Pt2Ni3 (space group #139), same cell size and shape as Pt2Ag3; DFT (PBEsol); magnetic moment 0.6 μ_B/atom
YPt4Ag (space group #216), same cell size and shape as CaPt4Ag; PBEsol+U; calculated energy gap 0.0 eV
PtS (platinum(II) sulfide) (space group #84), biaxial ε_∥ = +2%, (100) plane; mBJ; calculated energy gap 0.3 eV [expt.: PtS (tetragonal, B17, P42/mmc): band gap = 0.64 eV (polycrystal, thermal gap, p-type)]
FePd5Sb (space group P4/mmm), -2.25% uniaxial strain along [110], other dimensions held; DFT (PBEsol); mean NN distance 2.652 angstrom; minimum first-shell coordination distance d_min of Sb 2.638 angstrom; longest Sb–neighbour distance in the first coordination sphere 2.638 angstrom
MgYRh2Ge2 (space group #164); MACE-MPA-0 (machine-learned potential) (remark: without LO-TO splitting); highest optical phonon frequency at Γ 305 1/cm
Na2FeC5N6H4O3 (space group #58), biaxial ε_∥ = -1%, (001) plane; PET-MAD-S 1.6 (machine-learned potential); strain energy 0.300 meV atom⁻¹; mean in-plane stress σ_∥ (positive = tensile) -0.378 GPa
Sr5Ag (space group P4/mmm), +1% biaxial strain in the (100) plane; HSE06 hybrid DFT; calculated energy gap 0.0 eV
CuGa3As2Se2 (space group #115); TM; average volume per atom 22 Å^3/atom
MoPd (space group Pm-3m); RPA@r2SCAN; formation energy 0.4 eV atom⁻¹
BeCdHg4Zn2Te8 (space group #8), under 4 GPa pressure; r2SCAN meta-GGA; longest Te–neighbour distance in the first coordination sphere 2.802 angstrom; ΔV/V_0 -7.597 %
BaSrSi4 (space group #10); MS-PBEl (remark: doubtful: it includes the strain energy of another functional's geometry); formation energy -0.3 eV atom⁻¹
ScAuP2Se6 (space group #163); HSE06+D3(BJ); calculated energy gap 2.0 eV
Mo3WTe8 (space group #44), (010) plane strained biaxially by +1.5%, remaining dimensions unchanged; r2SCAN+rVV10; m_e* 0.73 m_e
ScCu5Sb (space group #123); r2SCAN meta-GGA; density of states within about 0.2 eV of the Fermi energy 0.454 states/eV per atom
Mg2HfIn (space group #123); HSE06 hybrid DFT; Debye temperature derived from elastic moduli 321.1 K
InAl4PAs4 (space group #160); MACE-MPA-0 (machine-learned potential); average volume per atom 24 Å^3/atom